Relaxed structures from a DFT study of one Kr atom in organosilicate glass (SiCOH) with one methyl group to each Si (modelled as Si22C22O33H66)

They can include metastable forms, forms that only their symmetry keeps from distorting, and reference structures, such as a clean host or a free molecule. Many lattices were held, and may come from another functional. Learned potentials proposed many of the starting structures, and made any amorphous part.

A cell of the film (22 C, 66 H, 33 O and 22 Si atoms), relaxed in r2SCAN+rVV10:
143
Lattice="11.7805 -0.0868 0.4694 -0.0951 12.0112 -0.5051 0.4679 -0.5009 11.1745" pbc="T T T"
O 1.046 5.564 0.023
O 0.827 10.767 0.273
C 10.437 0.225 0.529
H 10.883 1.224 0.537
Si 2.52 5.671 0.719
H 7.878 9.344 0.701
Si 2.411 10.818 0.658
H 5.454 8.939 0.913
H 2.801 1.238 0.962
H 10.196 3.59 1.112
O 2.778 7.227 1.085
C 8.758 8.814 1.077
H 7.243 11.704 1.074
O 7.178 2.729 1.2
H 9.284 5.098 1.21
H 10.084 0.008 1.543
H 8.405 7.93 1.618
H 4.184 0.449 1.701
C 3.09 0.47 1.685
H 5.632 7.38 1.724
C 9.581 4.207 1.775
C 5.228 8.393 1.835
H 9.263 9.473 1.785
O 2.676 9.748 1.853
H 2.519 3.555 2.01
H 0.741 1.516 2.08
Si 3.401 8.31 2.14
C 2.673 4.617 2.224
H 6.059 0.587 2.39
Si 8.102 3.305 2.421
H 6.319 10.933 2.387
C 6.859 -0.141 2.55
H 10.223 4.545 2.596
H 3.695 4.719 2.611
H 2.741 0.766 2.677
H 5.765 8.875 2.659
C 0.122 2.053 2.802
H 0.403 3.109 2.784
H 6.743 5.294 2.948
H 10.862 1.894 2.952
H 1.983 4.911 3.02
H 11.241 9.062 3.085
O 8.592 1.997 3.284
O 9.22 11.543 3.435
C 7.044 4.388 3.488
Si 8.05 0.543 3.765
H 6.136 3.859 3.797
C 3.019 7.82 3.882
H 9.753 8.483 3.86
H 1.941 7.7 4.037
C 10.648 9.095 4.006
H 3.505 6.874 4.141
H 3.394 11.197 4.16
H 7.568 4.693 4.401
H 4.648 0.51 4.495
Si 0.246 1.371 4.497
Si 10.254 10.83 4.479
O 11.634 11.688 4.5
H 3.378 8.577 4.589
H 11.237 8.634 4.806
H 7.463 8.879 4.894
O 1.723 1.602 5.125
H 4.055 4.871 5.089
H 0.532 4.965 5.067
C 4.044 -0.046 5.218
O 7.313 0.719 5.209
H 1.349 9.874 5.362
H 6.596 10.349 5.362
H 4.629 11.468 5.411
C 7.111 9.465 5.752
O 10.905 2.023 5.874
H 5.429 5.578 5.959
O 9.567 10.897 5.965
Si 2.876 1.047 6.129
C 1.015 5.001 6.05
C 4.486 5.037 6.081
H 1.67 5.878 6.064
H 1.631 4.103 6.153
O 6.169 2.819 6.33
H 6.383 8.854 6.293
H 7.674 6.568 6.355
C 1.096 9.63 6.399
Si 7.159 1.568 6.569
H 3.798 5.673 6.645
H 1.356 8.582 6.572
O 3.59 2.374 6.731
Si 8.539 9.965 6.818
Si 4.792 3.441 6.942
H 11.792 9.636 6.979
O 8.576 2.101 7.09
Si 10.168 2.329 7.283
H 8.231 5.156 7.261
O 9.379 8.677 7.317
O 2.192 0.237 7.362
C 7.949 6.208 7.353
O 10.345 3.916 7.585
Si 1.947 10.782 7.553
O 6.482 0.615 7.698
O 10.79 6.506 7.653
Si 11.489 5.041 7.805
H 5.131 7.857 7.843
O 3.438 10.23 7.928
H 7.064 6.269 7.992
Si 9.36 7.206 8.005
O 8.046 10.803 8.13
H 10.695 0.257 8.483
O 4.963 3.696 8.536
H 1.441 7.721 8.493
C 10.824 1.327 8.669
H 11.891 1.513 8.831
H 2.809 6.641 8.843
C 5.331 8.262 8.84
H 7.706 3.791 8.941
O 1.103 10.995 8.922
Si 6.971 -0.157 9.043
H 6.416 8.356 8.96
Si 4.502 9.891 9.111
H 2.138 2.783 9.219
O 5.609 11.086 9.164
O 12.059 4.854 9.325
C 1.951 7.162 9.284
H 3.042 1.299 9.541
H 10.292 1.574 9.592
O 9.284 7.401 9.618
H 4.982 7.523 9.569
C 2.846 2.309 9.908
Si 4.393 3.303 10.011
C 7.985 3.744 9.995
Si 0.787 5.949 10.038
H 2.331 7.877 10.017
O 7.56 0.89 10.121
H 9.078 3.703 10.052
O 11.227 9.081 10.327
H 7.662 4.683 10.462
O 3.745 9.856 10.538
Si 12.025 10.453 10.692
Si 7.178 2.317 10.831
O 5.555 2.477 10.796
O 4.113 4.706 10.802
Si 10.288 7.847 10.827
H 2.343 2.236 10.878
H 10.042 -0.264 11.031
O 11.275 6.597 11.179

A cell of the film (22 C, 66 H, 33 O and 22 Si atoms), relaxed in r2SCAN+rVV10:
143
Lattice="11.7805 -0.0868 0.4694 -0.0951 12.0112 -0.5051 0.4679 -0.5009 11.1745" pbc="T T T"
O 1.077 5.547 0.013
O 0.854 10.747 0.28
C 10.46 0.202 0.538
H 10.904 1.202 0.547
Si 2.544 5.663 0.722
H 7.916 9.312 0.739
Si 2.439 10.805 0.657
H 2.807 1.226 0.95
H 5.474 8.928 0.874
H 10.226 3.584 1.14
O 2.787 7.219 1.095
C 8.804 8.782 1.098
H 7.25 11.685 1.095
O 7.207 2.712 1.212
H 9.306 5.089 1.233
H 10.103 -0.015 1.55
H 8.46 7.895 1.641
C 3.114 0.463 1.67
H 4.208 0.453 1.669
H 5.651 7.355 1.657
C 9.603 4.199 1.799
C 5.26 8.371 1.792
H 9.318 9.439 1.801
O 2.717 9.743 1.856
H 2.538 3.545 2.011
H 0.773 1.513 2.095
Si 3.439 8.302 2.134
C 6.778 11.854 2.068
C 2.693 4.606 2.226
H 6.07 0.568 2.419
Si 8.124 3.289 2.437
H 6.336 10.917 2.416
H 10.239 4.539 2.624
H 3.714 4.707 2.615
H 5.82 8.834 2.611
H 2.777 0.758 2.666
C 0.142 2.045 2.809
H 0.413 3.104 2.793
H 10.886 1.876 2.949
H 2.001 4.9 3.021
H 6.755 5.272 2.958
H 11.285 9.053 3.102
O 8.616 1.98 3.296
O 9.241 11.524 3.446
C 7.058 4.368 3.5
Si 8.073 0.527 3.781
H 6.152 3.836 3.807
C 3.086 7.82 3.885
H 9.798 8.464 3.869
C 10.686 9.083 4.019
H 3.572 6.873 4.139
H 2.01 7.706 4.057
H 3.409 11.208 4.171
H 7.578 4.677 4.414
H 4.652 0.53 4.503
Si 0.258 1.366 4.506
Si 10.281 10.817 4.488
O 11.657 11.68 4.506
H 3.459 8.579 4.583
H 11.275 8.628 4.823
H 7.497 8.895 4.877
H 0.516 4.993 5.042
O 1.728 1.61 5.146
H 4.064 4.866 5.102
C 4.055 -0.031 5.228
O 7.341 0.708 5.227
H 1.398 9.862 5.367
H 6.613 10.345 5.37
H 4.648 11.487 5.417
C 7.137 9.461 5.745
O 10.902 2.006 5.875
C 1.018 5.014 6.017
H 5.437 5.579 5.968
H 1.675 5.89 6.03
O 9.597 10.884 5.975
Si 2.884 1.054 6.144
H 1.634 4.114 6.096
C 4.496 5.035 6.093
O 6.173 2.807 6.327
H 6.415 8.832 6.274
H 7.685 6.556 6.371
C 1.123 9.63 6.4
Si 7.172 1.565 6.579
H 1.362 8.579 6.587
H 3.807 5.668 6.658
O 3.595 2.381 6.752
Si 8.558 9.956 6.821
Si 4.807 3.439 6.952
H 11.819 9.657 6.962
O 8.583 2.111 7.107
Si 10.179 2.325 7.289
H 8.254 5.142 7.268
O 9.389 8.665 7.325
O 2.203 0.238 7.376
C 7.967 6.193 7.365
O 10.37 3.911 7.582
Si 1.97 10.78 7.56
O 6.494 0.615 7.711
O 10.808 6.502 7.671
Si 11.514 5.037 7.795
H 5.155 7.866 7.819
O 3.465 10.236 7.929
H 7.085 6.246 8.009
Si 9.374 7.196 8.017
O 8.062 10.798 8.129
H 10.702 0.255 8.493
O 4.996 3.692 8.544
H 1.467 7.721 8.5
C 10.838 1.325 8.675
H 11.907 1.506 8.826
H 2.838 6.638 8.83
C 5.358 8.261 8.819
H 6.444 8.356 8.938
O 1.126 10.98 8.932
H 7.743 3.793 8.962
Si 6.992 -0.162 9.051
Si 4.527 9.886 9.11
H 2.17 2.784 9.23
O 5.633 11.081 9.179
O 12.109 4.838 9.304
C 1.982 7.154 9.281
H 3.075 1.3 9.549
H 5.014 7.513 9.542
H 10.315 1.578 9.601
O 9.295 7.396 9.63
C 2.878 2.31 9.918
Si 4.426 3.302 10.02
C 8.026 3.736 10.015
Si 0.821 5.932 10.025
H 2.365 7.861 10.02
O 7.588 0.883 10.128
H 9.118 3.687 10.067
O 11.255 9.06 10.335
H 7.712 4.674 10.49
O 3.768 9.835 10.535
Si 12.05 10.433 10.701
Si 7.211 2.309 10.842
O 5.589 2.476 10.804
O 4.149 4.705 10.812
Si 10.315 7.825 10.832
H 2.375 2.234 10.888
H 10.066 -0.286 11.037
O 11.3 6.567 11.159

A cell of the film with one added Kr (22 C, 66 H, 1 Kr, 33 O and 22 Si atoms), relaxed in r2SCAN+rVV10:
144
Lattice="11.9226 0.101 -0.072 0.0994 11.7058 -0.0318 -0.0716 -0.0326 11.9666" pbc="T T T"
O 4.617 4.74 -0.025
O 2.233 3.635 0.107
O 6.149 0.175 0.348
O 0.782 1.421 0.258
Si 4.573 0.581 0.438
O 4.444 2.188 0.451
Si 3.729 3.621 0.752
Si 10.075 10.577 0.788
O 7.025 4.628 1.079
H 3.018 8.764 1.098
O 8.465 10.612 1.065
O 10.563 0.339 1.169
H 4.6 7.973 1.184
H 3.127 7.014 1.353
Si 11.779 1.354 1.513
H 8.383 2.035 1.463
H 8.078 7.487 1.511
H 11.957 9.205 1.524
H 0.301 5.508 1.644
C 3.587 7.976 1.604
Si 7.282 11.601 1.568
H 10.447 8.301 1.687
O 11.125 2.8 1.842
C 10.902 9.287 1.814
O 4.076 11.689 1.794
C 7.824 1.497 2.234
O 9.335 4.647 2.312
Si 7.81 5.195 2.375
H 6.998 2.144 2.548
C 7.773 7.035 2.458
C 3.699 3.957 2.56
C 0.117 5.273 2.699
H 6.76 7.381 2.683
O 6.386 10.844 2.719
Si 10.762 4.059 2.793
H 3.325 4.963 2.776
H 1.388 11.352 2.758
H 10.86 9.54 2.878
C 0.837 0.619 3.008
H 4.719 3.904 2.959
H 8.492 1.365 3.092
H 3.077 3.237 3.101
H 1.065 4.956 3.143
H 11.718 6.293 3.127
H 8.432 7.412 3.249
Si 4.835 11.171 3.154
H 1.651 1.306 3.261
Si 3.637 8.299 3.422
O 7.069 4.528 3.672
O 4.088 9.853 3.69
H 1.21 8.582 3.825
H 0.197 0.519 3.891
O 4.781 7.341 4.099
H 5.158 1.683 4.162
O 10.682 3.507 4.329
C 2.035 8.05 4.311
H 1.778 6.987 4.355
C 4.693 0.752 4.499
H 3.664 0.979 4.799
H 11.531 7.529 5.147
Kr 8.958 10.658 5.055
Si 7.2 4.812 5.271
H 2.107 8.413 5.344
H 5.232 0.41 5.39
H 9.777 7.362 5.423
O 6.738 6.34 5.566
Si 5.361 7.197 5.615
H 6.259 9.465 5.638
O 8.767 4.734 5.67
Si 10.122 3.85 5.818
H 5.153 3.619 5.934
C 10.744 7.547 5.905
H 0.173 11.339 6.026
H 6.575 2.568 6.071
H 9.088 1.663 6.23
C 6.209 3.588 6.221
H 1.931 11.245 6.177
H 10.725 8.548 6.346
C 5.705 8.851 6.355
O 4.246 6.346 6.452
O 11.187 4.796 6.609
H 4.776 9.376 6.602
C 1.014 11.553 6.694
C 9.784 2.313 6.769
H 0.96 0.931 6.878
H 10.686 1.733 6.981
Si 11.018 6.298 7.227
H 6.278 3.818 7.29
H 6.317 8.757 7.258
H 3.745 1.187 7.563
H 9.321 2.576 7.727
H 2.249 4.362 7.828
Si 3.916 6.148 8.033
O 0.983 9.041 7.968
H 3.87 3.686 8.076
O 0.445 6.481 8.167
H 8.278 11.318 8.155
H 4.827 11.559 8.16
O 9.744 6.298 8.251
Si 0.838 10.627 8.275
C 3.194 4.495 8.364
C 4.21 0.779 8.466
O 2.911 7.337 8.494
H 4.969 1.494 8.804
O 5.309 6.349 8.849
Si 1.354 7.681 8.782
O 11.308 11.017 8.882
O 9.913 8.793 9.038
O 7.606 7.557 9.19
C 8.499 11.303 9.227
O 2.014 11.021 9.326
H 2.993 4.389 9.435
Si 9.206 7.355 9.36
H 5.193 9.48 9.38
H 6.069 3.698 9.516
H 8.521 0.634 9.593
Si 10.016 10.324 9.589
Si 2.962 0.474 9.788
H 11.149 2.896 9.764
H 0.19 4.279 9.785
H 7.633 10.885 9.752
Si 6.16 7.278 9.877
O 2.146 1.848 10.086
H 7.744 3.882 10.064
C 5.323 8.862 10.274
C 11.756 3.579 10.37
C 6.721 3.662 10.393
C 1.141 7.892 10.599
H 4.33 8.688 10.697
H 6.702 2.644 10.797
H 0.142 8.235 10.878
H 1.857 8.645 10.948
C 9.628 6.748 11.049
H 5.902 9.442 11.001
H 11.107 4.019 11.134
H 1.353 6.956 11.13
O 3.794 11.656 11.116
Si 1.224 2.567 11.22
O 6.403 6.41 11.234
H 10.706 6.594 11.154
O 10.262 10.223 11.191
H 9.132 5.796 11.263
Si 6.147 4.864 11.668
H 9.309 7.466 11.809

A cell of the film with one added Kr (22 C, 66 H, 1 Kr, 33 O and 22 Si atoms), relaxed in r2SCAN+rVV10:
144
Lattice="11.9226 0.101 -0.072 0.0994 11.7058 -0.0318 -0.0716 -0.0326 11.9666" pbc="T T T"
O 2.279 3.627 0.106
O 0.753 1.461 0.227
O 6.184 0.162 0.299
Si 4.607 0.564 0.378
O 4.489 2.17 0.39
Si 3.79 3.605 0.713
Si 10.123 10.607 0.819
O 7.067 4.62 1.038
O 8.503 10.624 1.024
H 2.822 8.511 1.099
O 10.584 0.371 1.235
H 4.319 7.566 1.15
Si 11.795 1.413 1.514
H 8.384 2.04 1.502
H 2.769 6.79 1.502
H 7.994 7.523 1.52
Si 7.301 11.587 1.533
H 0.274 5.581 1.582
C 3.346 7.711 1.634
H 10.468 8.328 1.718
H 11.975 9.25 1.666
O 4.101 11.653 1.722
O 11.127 2.854 1.836
C 10.902 9.319 1.881
C 7.819 1.473 2.247
O 9.365 4.739 2.289
Si 7.814 5.21 2.349
C 3.815 3.899 2.522
C 7.686 7.043 2.453
H 6.985 2.103 2.574
C 0.155 5.324 2.641
H 6.651 7.338 2.652
O 6.405 10.798 2.659
Si 10.783 4.131 2.771
H 3.399 4.87 2.805
H 1.379 11.411 2.781
H 4.85 3.875 2.882
H 10.781 9.564 2.943
C 0.914 0.723 2.985
H 3.253 3.12 3.045
H 1.125 4.981 3.013
H 8.478 1.314 3.108
H 1.792 1.363 3.113
H 11.807 6.338 3.108
Si 4.838 11.068 3.068
H 8.302 7.443 3.266
Si 3.548 8.176 3.41
O 4.115 9.706 3.508
O 7.096 4.489 3.629
H 0.347 0.739 3.921
H 1.172 8.643 3.946
O 4.666 7.195 4.099
H 5.045 1.548 4.185
O 10.695 3.607 4.313
C 1.996 8.093 4.413
C 4.626 0.579 4.474
H 1.684 7.051 4.541
H 3.584 0.74 4.769
Si 7.163 4.742 5.237
H 11.421 7.566 5.156
H 5.172 0.225 5.355
H 2.15 8.51 5.416
O 6.667 6.255 5.543
H 9.681 7.324 5.455
Kr 2.031 3.392 5.589
Si 5.285 7.1 5.604
H 6.222 9.353 5.554
O 8.714 4.684 5.694
H 5.116 3.501 5.828
Si 10.106 3.86 5.808
C 10.644 7.559 5.924
H 6.555 2.472 5.967
H 0.13 11.309 5.989
H 9.288 1.552 6.064
C 6.167 3.482 6.132
H 1.892 11.221 6.107
C 5.647 8.776 6.287
H 10.582 8.564 6.351
O 4.203 6.259 6.494
H 4.729 9.33 6.51
O 11.12 4.818 6.648
C 0.985 11.539 6.634
C 9.846 2.263 6.684
H 0.934 0.918 6.793
H 10.786 1.787 6.975
H 6.21 3.686 7.207
H 6.247 8.701 7.199
Si 10.978 6.326 7.251
H 3.765 1.283 7.527
H 9.268 2.437 7.599
O 0.967 9.059 7.947
Si 3.927 6.179 8.096
O 0.445 6.505 8.131
H 4.849 11.643 8.093
Si 0.847 10.649 8.238
H 8.309 11.35 8.241
H 3.847 3.714 8.258
H 2.226 4.421 8.297
O 9.746 6.338 8.322
C 4.23 0.855 8.422
O 2.909 7.38 8.489
C 3.258 4.558 8.628
H 4.986 1.564 8.778
O 5.348 6.467 8.834
Si 1.345 7.705 8.762
O 11.345 11.064 8.888
O 9.969 8.833 9.094
O 7.635 7.661 9.243
O 2.06 11.046 9.243
C 8.547 11.334 9.309
H 6.174 3.796 9.431
Si 9.228 7.415 9.421
H 5.207 9.56 9.477
Si 10.078 10.367 9.636
Si 2.985 0.507 9.735
H 8.565 0.666 9.676
H 11.194 3.01 9.721
H 3.272 4.519 9.722
H 0.248 4.384 9.824
H 7.693 10.908 9.846
Si 6.184 7.353 9.906
H 7.831 3.939 10.041
O 2.145 1.859 10.065
C 6.796 3.719 10.328
C 11.8 3.657 10.365
C 5.337 8.915 10.351
C 1.136 7.91 10.58
H 6.752 2.687 10.693
H 4.343 8.723 10.765
H 0.137 8.237 10.874
H 1.845 8.674 10.917
O 3.827 11.662 11.047
H 11.144 4.069 11.139
C 9.629 6.806 11.114
H 1.373 6.978 11.109
H 5.912 9.475 11.097
Si 1.244 2.596 11.202
O 6.421 6.438 11.234
H 10.705 6.655 11.234
O 10.378 10.271 11.231
H 9.132 5.853 11.32
Si 6.193 4.878 11.629
O 4.593 4.691 11.888
H 9.297 7.522 11.872

A cell of the film with one added Kr (22 C, 66 H, 1 Kr, 33 O and 22 Si atoms), relaxed in r2SCAN+rVV10:
144
Lattice="11.9226 0.101 -0.072 0.0994 11.7058 -0.0318 -0.0716 -0.0326 11.9666" pbc="T T T"
O 0.682 1.391 0.147
O 4.5 4.833 0.192
O 2.187 3.562 0.355
O 6.249 0.316 0.636
Si 4.661 0.667 0.601
O 4.478 2.267 0.681
O 7.031 4.545 0.941
Si 10.001 10.533 0.884
Si 3.686 3.661 0.978
H 2.91 8.875 1.125
H 4.546 8.198 1.169
O 10.623 0.228 1.288
H 3.151 7.124 1.288
H 0.204 5.557 1.443
H 7.947 7.479 1.358
H 11.925 9.11 1.426
O 8.451 10.594 1.385
Si 11.782 1.342 1.476
H 10.427 8.175 1.521
C 3.536 8.104 1.588
O 11.079 2.78 1.749
C 10.874 9.15 1.733
Si 7.292 11.607 1.888
O 4.065 11.697 1.872
H 8.524 1.966 2.027
O 9.315 4.645 2.209
Si 7.782 5.166 2.24
C 7.686 7.004 2.306
C 0.094 5.295 2.5
H 6.665 7.309 2.555
C 7.913 1.388 2.725
Si 10.758 4.076 2.663
C 3.66 4.035 2.779
H 10.841 9.302 2.818
H 1.451 11.463 2.805
H 1.072 4.974 2.869
O 6.299 10.83 2.942
C 0.943 0.766 2.957
H 3.32 5.059 2.965
H 11.727 6.3 2.973
H 1.791 1.451 3.051
H 7.134 2.054 3.109
H 8.343 7.405 3.086
H 4.683 3.969 3.167
Si 4.731 11.188 3.282
H 3.024 3.353 3.352
Si 3.574 8.328 3.421
H 8.556 1.095 3.564
O 7.051 4.53 3.562
H 1.144 8.435 3.816
O 3.923 9.891 3.783
H 0.372 0.803 3.892
O 4.792 7.416 4.029
O 10.738 3.571 4.217
H 4.986 1.722 4.256
H 1.795 6.868 4.335
C 1.994 7.943 4.302
C 4.528 0.79 4.602
H 3.486 1.006 4.862
H 11.376 7.682 5.132
Si 7.223 4.836 5.155
H 2.044 8.303 5.337
O 6.754 6.359 5.447
H 5.046 0.48 5.515
O 8.798 4.789 5.523
Si 5.41 7.261 5.527
H 9.65 7.473 5.515
H 6.438 9.476 5.538
Si 10.164 3.928 5.695
H 5.208 3.627 5.874
C 10.641 7.662 5.941
H 6.644 2.595 5.994
H 9.201 1.701 6.121
C 6.269 3.613 6.143
C 5.852 8.896 6.26
H 0.185 11.481 6.297
O 4.28 6.456 6.384
H 10.634 8.649 6.416
H 1.945 11.39 6.421
O 11.22 4.896 6.471
H 4.959 9.477 6.514
C 9.844 2.399 6.668
H 10.764 1.871 6.931
C 1.034 11.672 6.962
H 0.979 1.042 7.194
H 6.353 3.852 7.209
Si 11.031 6.354 7.18
H 6.461 8.763 7.16
H 3.689 1.15 7.612
H 9.336 2.666 7.602
H 2.281 4.467 7.676
H 3.884 3.726 7.83
H 8.423 10.557 7.804
Si 3.973 6.196 7.958
O 0.492 6.544 8.059
O 1.079 9.109 8.101
H 4.774 11.494 8.138
C 3.242 4.528 8.202
O 9.809 6.231 8.26
C 4.221 0.737 8.475
O 2.959 7.342 8.493
Si 0.897 10.668 8.504
H 5.032 1.428 8.729
H 8.504 0.346 8.769
O 5.377 6.392 8.758
Si 1.401 7.674 8.792
C 8.528 10.964 8.816
O 11.363 10.949 9.133
O 10.083 8.63 9.25
H 3.052 4.335 9.263
O 7.693 7.505 9.254
H 5.333 9.518 9.303
Si 9.281 7.218 9.438
H 7.613 10.724 9.369
H 11.494 3.161 9.507
H 5.39 3.783 9.572
Si 9.999 10.215 9.635
O 2.067 11.067 9.566
H 7.15 3.906 9.704
Si 6.195 7.281 9.847
Si 3.08 0.508 9.904
H 0.591 4.469 9.88
O 2.329 1.918 10.212
C 5.405 8.9 10.203
C 6.232 3.697 10.263
C 0.083 3.627 10.363
H 6.276 2.668 10.628
C 1.174 7.724 10.62
H 4.39 8.765 10.59
H 0.161 8.011 10.913
Kr 9.057 2.056 11.045
H 11.246 4.129 10.967
H 1.867 8.463 11.035
H 5.978 9.46 10.951
C 9.622 6.466 11.082
H 1.412 6.757 11.079
O 3.916 0.052 11.227
H 9.143 5.486 11.181
H 10.697 6.332 11.236
O 6.292 6.407 11.218
O 9.923 10.305 11.248
Si 1.287 2.584 11.273
Si 5.983 4.871 11.66
H 9.24 7.1 11.885

A cell of the film with one added Kr (22 C, 66 H, 1 Kr, 33 O and 22 Si atoms), relaxed in r2SCAN+rVV10:
144
Lattice="11.9226 0.101 -0.072 0.0994 11.7058 -0.0318 -0.0716 -0.0326 11.9666" pbc="T T T"
H 8.873 7.178 -0.029
O 4.522 4.928 0.189
O 2.186 3.701 0.314
O 0.816 1.411 0.386
O 4.477 2.382 0.645
Si 4.657 0.786 0.74
H 5.465 7.721 0.728
H 4.827 9.357 0.65
O 6.237 0.418 0.827
Si 9.82 10.646 0.907
Si 3.68 3.768 0.963
O 10.454 0.387 1.051
O 7.016 4.982 1.057
H 11.88 9.366 1.092
C 5.307 8.628 1.315
H 2.742 6.889 1.397
Si 11.701 1.302 1.55
H 10.501 8.329 1.465
H 2.011 8.478 1.631
H 6.286 9.023 1.596
C 10.91 9.333 1.601
O 8.399 10.702 1.706
O 11.125 2.771 1.917
H 0.326 5.504 1.863
H 8.404 7.674 1.864
H 8.489 2.121 2.035
Si 7.16 0.078 2.146
O 3.935 0.251 2.09
C 2.568 7.681 2.134
O 9.304 4.587 2.251
Si 7.857 5.307 2.395
C 8.088 7.103 2.737
Si 4.184 8.334 2.744
H 11.09 9.482 2.671
C 7.917 1.604 2.81
Si 10.697 4.018 2.849
C 3.63 4.052 2.777
H 1.219 11.202 2.772
C 0.044 5.246 2.889
H 1.935 7.277 2.926
H 3.237 5.037 3.041
C 0.635 0.443 3.064
H 7.163 7.548 3.106
H 7.152 2.298 3.17
H 4.651 3.993 3.171
O 6.25 11.124 3.224
H 3.019 3.289 3.273
H 11.588 6.256 3.3
H 1.416 1.119 3.428
H 0.951 4.942 3.42
Si 4.621 11.241 3.411
H 8.849 7.233 3.516
O 3.971 9.767 3.531
H 8.601 1.39 3.639
O 7.043 4.61 3.63
H 11.859 0.363 3.817
O 4.821 7.303 3.848
O 10.501 3.448 4.368
H 4.354 1.592 4.754
C 4.103 0.54 4.919
H 3.032 0.48 5.14
H 10.764 7.589 5.12
Si 7.111 4.85 5.24
Kr 1.41 8.961 5.214
Si 5.267 7.257 5.41
H 6.235 9.51 5.359
O 6.612 6.357 5.548
O 8.661 4.797 5.708
H 4.654 0.197 5.798
H 5.054 3.649 5.828
Si 10.009 3.9 5.849
H 6.453 2.56 5.852
H 9.223 7.482 5.995
C 6.111 3.57 6.102
C 10.303 7.625 6.111
C 5.664 8.925 6.089
O 4.076 6.493 6.231
H 4.759 9.485 6.347
H 8.957 1.756 6.431
O 11.123 4.882 6.519
H 10.479 8.622 6.527
H 11.916 11.695 6.665
H 1.755 11.607 6.828
C 9.674 2.434 6.906
H 6.288 8.817 6.982
H 10.579 1.866 7.129
H 6.192 3.697 7.187
Si 10.963 6.331 7.25
C 0.742 0.074 7.436
H 2.204 4.437 7.647
H 8.922 10.936 7.624
H 0.728 1.129 7.733
H 3.636 1.174 7.808
H 3.828 3.744 7.833
Si 3.882 6.216 7.825
H 9.243 2.768 7.857
O 0.508 6.589 7.916
C 3.167 4.554 8.155
H 4.655 11.437 8.242
O 2.935 7.389 8.434
O 0.975 9.131 8.381
O 9.934 6.152 8.504
O 5.344 6.373 8.531
C 4.168 0.689 8.631
C 8.635 11.019 8.678
Si 1.376 7.623 8.818
H 7.654 10.547 8.796
H 5.026 1.32 8.889
H 5.342 9.46 8.907
Si 0.814 10.662 8.871
H 8.433 0.376 8.951
O 7.689 7.423 9.087
H 2.998 4.428 9.231
O 10.014 8.623 9.397
Si 9.235 7.193 9.534
Si 6.159 7.27 9.616
O 11.338 10.898 9.62
H 5.736 3.557 9.745
H 0.255 4.182 9.805
Si 9.87 10.205 9.772
H 11.22 2.801 9.883
C 5.414 8.933 9.862
O 2.06 11.012 9.856
H 7.448 3.908 10.027
Si 3.064 0.484 10.09
O 2.296 1.901 10.325
H 4.402 8.863 10.27
C 11.815 3.531 10.443
C 6.501 3.662 10.522
H 6.017 9.54 10.545
C 1.176 7.382 10.633
H 1.369 6.348 10.941
H 6.616 2.699 11.028
O 6.202 6.454 11.019
H 0.179 7.67 10.976
H 11.148 4.028 11.156
C 9.379 6.531 11.243
H 1.902 8.02 11.151
H 9.001 5.507 11.315
O 9.396 10.319 11.318
O 3.931 0.067 11.405
Si 1.269 2.586 11.39
H 10.422 6.519 11.573
Si 6.018 4.996 11.702
